Task: estimate the HSE06-D3(BJ)//r²SCAN+rVV10 with a ωB97M-V cluster correction result for the reaction SiH3(g) + Cl* → SiH3Cl(g) (abstraction by a radical) at a surface Ge atom on Cl-terminated Ge(111) (periodic surface cell, 1.25 nm²) (remark: r2SCAN+rVV10 missed its lab check on barriers; its electronic state is in doubt).
Answer: reverse barrier (from the adsorbed products) 1.58 eV and overall barrier (largest rise from any state to a later one, desorption included) 0.37 eV

Q: What does r²SCAN give for O vacancy in the vicinity of the a-In2O3/a-HfO2 interface (2.4 Å into the amorphous In2O3 from interface 1, total charge +2, reaction: H in the O vacancy + H on a nearby anion → the vacancy + H2) (remark: one path at one site in one model; may include a change elsewhere in the stack; not checked against measurements)?
A: The reverse barrier is 0.19 eV.

Task: estimate the rev-vdW-DF2//r²SCAN+rVV10 result for the etch step *ZrF + HF(g) → *ZrF-F + H (on 1 O) (HF splitting its H-F bond; once the site has reacted with 1 HF) on clean (-111)-oriented slab of monoclinic ZrO2 (1.33 nm^2 surface supercell) (remark: not checked against measurements; a higher saddle may lie on the way; the saddle covers only a later part of the step; the saddle covers only part of the step).
Answer: reverse barrier 0.05 eV

Q: What does rev-vdW-DF2//r²SCAN+rVV10 give for the etch step *RuO3 + *F → RuO3F(g) (the Ru is an adatom, and takes F from the terrace) on (0001) surface of ruthenium carrying 4.0 F per nm² on the terrace (1.01 nm^2 surface supercell) (remark: not checked against measurements; a higher saddle may lie on the way; a lower path may exist; its electronic state is in doubt; other bonds change too; the path was followed in a higher electronic state)?
A: The reverse barrier (from the adsorbed products) is 0.21 eV.

Q: What does HSE give for a regular Al–O bond near the amorphous Al2O3/bixbyite In2O3(001) heterojunction (0.4 Å into the amorphous Al2O3 from interface 1, total charge 0, reaction: Al-O + H2O → Al-OH + H-O) (remark: one path at one site in one model; the bonds that change differ from those named; an end point may not be fully relaxed; not checked against measurements)?
A: The reverse barrier is 0.92 eV.

Q: What does RPBE//r²SCAN+rVV10 give for the etch step (*Si)SnF3 + HF(g) → *SiH + SnF4(g) (HF breaking the last Sn-Si back bond; once the site has reacted with 2 F2; Sn in place of the reacting Si atom) on F-terminated Si(100)-(2×1) (one F per dimer atom) (supercell cross-section 1.18 nm²) (remark: r2SCAN+rVV10 missed its lab check on barriers; may include the relief of strain in an etched pit)?
A: The reverse barrier (from the adsorbed products) is 1.04 eV.

Q: What does RPBE give for a near-interface Si dangling bond backed by three O, SiO2 on Si(001) (3.1 Å into the amorphous SiO2 from interface 1, total charge 0, reaction: Si• + H2 → Si-H + H) (remark: one path at one site in one model; an end point may not be fully relaxed; the products have a lower arrangement; the same calculation in HSE06 missed its lab check)?
A: The reverse barrier is 0.06 eV and the reaction energy (final less initial state) is 0.50 eV.

Task: estimate the ωB97M-V//r²SCAN+rVV10 result for the etch step (*O)Si(OH)3 + H2O(g) + H2O(g) → *OH + H2O(g) + Si(OH)4(g) (H2O breaking the last Si-O back bond, with a second H2O as the proton's relay; once the site has reacted with 2 H2O) on α-cristobalite SiO2(101) with 4.9 ≡Si-OH per nm² (one OH per surface Si bearing it) (1.63 nm^2 surface supercell) (remark: r2SCAN+rVV10 missed its lab check on barriers; a higher saddle may lie on the way; the saddle covers only a later part of the step; the saddle covers only part of the step).
Answer: reverse barrier (from the adsorbed products) 2.19 eV

Q: What does r²SCAN give for a Ge dangling bond with mixed back-bonding (two O, one Ge) near GeO2-covered Ge(001), model 2 (1.1 Å into the amorphous GeO2 from interface 1, total charge 0, reaction: Ge• + HF → Ge-F + H) (remark: one path at one site in one model; a route with other bond changes is lower; an end point may not be fully relaxed; more than one step, with one saddle converged; not checked against measurements)?
A: The reverse barrier is 0.62 eV.

Q: What does HISS give for host-network oxygen near the interface of a-In3GaZn2O8 covered by a-HfO2 (2.8 Å into the amorphous In3GaZn2O8 from interface 2, total charge +1, reaction: O-H → H on another O, sought towards the channel's middle) (remark: one path at one site in one model; the products have a lower arrangement; not checked against measurements)?
A: The reverse barrier is 0.47 eV and the reaction energy (final less initial state) is -0.40 eV.

Q: What does r²SCAN+rVV10 give for the etch step *WOCl2 + *Cl → WOCl3(g) (the W is an adatom, and takes Cl from the terrace) on W(110) with 3.5 Cl per nm² on its terrace (1.13 nm² cell) (remark: not checked against measurements; a higher saddle may lie on the way; the product is barely a minimum)?
A: The reverse barrier (from the adsorbed products) is 0.00 eV.

Task: estimate the ωB97M-V//r²SCAN+rVV10 result for the etch step *Ti + *OH + HCl(g) + H2O(g) → *Ti-Cl + H2O(g) + H2O(g) (HCl turning OH into H2O, with H2O as the proton's relay) on hydroxylated anatase TiO2(001), with 4.7 terminal OH per nm² (1.28 nm^2 surface supercell) (remark: not checked against measurements; a barrierless path may exist; a higher saddle may lie on the way; the saddle covers only a later part of the step; the saddle covers only part of the step).
Answer: reverse barrier (from the adsorbed products) 0.71 eV

Task: estimate the HISS result for O vacancy in the vicinity of the a-InGaZn4O7/a-Al2O3 interface (0.1 Å into the amorphous Al2O3 from interface 1, total charge +2, reaction: H in the O vacancy + H on a nearby anion → the vacancy + H2) (remark: one path at one site in one model; an end point may not be fully relaxed; more than one step, with one saddle converged; not checked against measurements).
Answer: reverse barrier 0.28 eV

Q: What does HISS give for an N dangling bond (backed by two Si and one Ga) near the interface of Si3N4 on the polar faces of GaN (1.3 Å into the amorphous Si3N4 from interface 1, the Ga face, (0001), of GaN against Si3N4, total charge 0, reaction: N• + H2 → N-H + H) (remark: one path at one site in one model; the H2 is bound to the site; the released atom ends up bonded, not free; a doubtful saddle; no saddle lies above both ends; not checked against measurements)?
A: The reverse barrier is 0.68 eV.

Q: What does ωB97M-V//r²SCAN+rVV10 give for the etch step *Al + *OH + HCl(g) → *Al-Cl + H2O(g) (HCl turning OH into H2O) on amorphous Al2O3 with an OH coverage of 7.2 nm⁻² (1.11 nm^2 surface supercell) (remark: not checked against measurements; a higher saddle may lie on the way; one patch of a glass that a learned potential made; the saddle covers only a later part of the step; the saddle covers only part of the step; the surface is metastable, as it has a lower form)?
A: The reverse barrier (from the adsorbed products) is 0.35 eV.

Q: What does HISS give for near-interfacial V_O in model 2 of an amorphous SiO2/InGaZnO4 bilayer, both layers amorphous (1.3 Å into the amorphous InGaZnO4 from interface 2, total charge +1, reaction: H in the O vacancy → the vacancy + H on a nearby anion) (remark: one path at one site in one model; the products have a lower arrangement; not checked against measurements)?
A: The reverse barrier is 0.54 eV and the reaction energy (final less initial state) is 0.61 eV.